Calculated properties

Within MACE-MPA-0 (machine-learned potential), Pd3Pt3Cu4 (P2/m) (1 + 1 superlattice) is found to have a volume of 14.3 Å^3/atom.